- Cd₂SeTe (No. 160), (0001) biaxial strain, ε = +2.4%: GGA-PBE mean atomic volume 33.9 Å3/atom